First-principles data

Within HSE06 hybrid DFT, the (11-20) surface of SrYZn2Ga2 (space group P-3m1) (4.4 Å film) (remark: doubtful) is found to have a workfunction of 3.43 eV.
Within r2SCAN meta-GGA, CsMnBiCl6 (space group P312, trigonal) is found to have a net magnetic moment μ of 0.56 μB per atom.